Calculated properties

compound	space group	case	functional	remark	result
tetragonal Ta<sub>2</sub>VC<sub>3</sub>	P4/mmm	-	PET-OMat-S (machine-learned potential)	-	volume 10.6 Å³ per atom
rhombohedral Ga<sub>2</sub>In<sub>2</sub>AlN<sub>5</sub>	R-3m	-	LMBJ	-	mean electron mass 0.21 electron masses
TiSTe	P-3m1	-1.5% biaxial strain in the (0001) plane	LDA	without LO-TO splitting	top optical phonon 381 cm⁻¹
monoclinic Na<sub>2</sub>In<sub>4</sub>I<sub>3</sub>Cl<sub>3</sub>	C2	-	PET-OMat-S (machine-learned potential)	doubtful: the cell and its end members may not have kept one structure	energy of mixing from NaIn2I3 and NaIn2Cl3 in the Immm structure 0.583 meV/atom
trigonal HfW<sub>2</sub>O<sub>8</sub>	P-3m1	-1.6% isotropic strain within the (0001) plane	r2SCAN+D3(BJ)-ATM+SOC	-	volume 16.2 Å³ per atom
BaSr3Mg2Sb2As2	Cm	-	HSE06	-	energy of formation -1.13 eV per atom
antiperovskite Ba3SnO	Pm-3m	-	PBEsol+D3	-	energy of formation -1.50 eV per atom
orthorhombic Ba<sub>5</sub>Sb<sub>3</sub>P	Cmc2<sub>1</sub>	-	r2SCAN	doubtful	mean electron mass 0.93 electron masses